bare W(100) surface, one impact of a neutral 25 eV He atom, incident along the normal, on a line that passes 0.46 Å from W at the top and 1.80 Å from W 1.5 Å below the top, slab at 0 K, at the moment of the greatest force on the projectile by r²SCAN (remark: not checked against measurements; one trajectory, not a mean) -> potential energy referenced to the undisturbed surface and a distant projectile 20.48 eV
Si(100)-(2×1), with one F on each dimer atom, one impact of a neutral 35 eV Ar atom, incident along the normal, aimed at a point 0.1 Å from the highest Si atom, on a line that passes 0.59 Å from F 1.5 Å above the top and 0.10 Å from Si at the top, slab at 0 K, at the moment of the greatest force on the projectile by PBEsol on r²SCAN geometries (remark: not checked against measurements; one trajectory, not a mean) -> potential energy referenced to the undisturbed surface and a distant projectile 10.94 eV